ordered Hf0.25Zr0.75O2 (space group P-4m2, No. 115), shear strain of +4.5% between the [001] and [110] directions / PBEsol / strain-induced change in total energy 2.220 meV atom⁻¹ / shear stress component 1.463 GPa